DFT results

r2SCAN+rVV10 gives Rb₂NaInI₄ [P2/m, no. 10] a mean Bader charge (Rb) of 0.82 e, a mean Bader charge (Na) of 0.88 e, a mean Bader charge (In) of 0.63 e and a mean Bader charge (I) of -0.78 e. r²SCAN predicts that Ca₂LaNi₆Zn₉ [P6/mmm, no. 191] has an energy of formation of -0.34 eV/atom.